With r²SCAN ΔSCF on r²SCAN+rVV10 geometries, we obtain for a surface O atom (bonded to 2 Hf, and to Al of the adsorbate; 0.1 Å above the adsorbate-free surface's top heavy atom; O-Hf 2.03 to 2.19 Å, O-adsorbate Al 1.83 Å) beside reacted AlEt3 (split into C4H10Al (on Hf and O) and C2H5 (on Hf)) on bare monoclinic HfO2(001) (coverage 0.95 per nm²) (remark: its lab check passed, but had no case like this; the surface is metastable, as it has a lower form; other products may be lower) a BE(O 1s) relative to E_vac of the surface prior to adsorption (single-line experimental calibration) of 535.96 eV, an O 1s binding energy shift relative to the substrate peak of -0.09 eV, a ΔBE_initial(O 1s) vs. substrate peak of -0.32 eV and a final-state component of the O 1s CLS (referenced to the substrate line) of 0.23 eV.